DFT results

Ru bulk self-diffusion
functional: GGA-PBEsol
remark: the same calculation in r2SCAN missed its lab check
ruthenium vacancy formation energy: 3.11 eV
SIA formation energy of Ru: 9.16 eV